Calculated properties

ordered Ga0.25Al0.75N (space group Pm), Si_Al by the study of a defect (r2SCAN, against HSE06's band edges) => E_form (mid-gap Fermi level, growth conditions favoring the defect) -0.23 eV
CuAl2AsSe2 (space group I-4m2), Cu vacancy by the study of a defect (r2SCAN, against HSE06's band edges) => E_form (mid-gap Fermi level, growth conditions favoring the defect) 0.08 eV
α-quartz-type gallium orthoarsenate, V_O by the study of a defect (r2SCAN, against HSE06's band edges) => E_form (mid-gap Fermi level, growth conditions favoring the defect) 1.31 eV
stannite Cu2CdSiTe4, V_Cu by the study of a defect (r2SCAN, against HSE06's band edges) => E_form (mid-gap Fermi level, growth conditions favoring the defect) 0.00 eV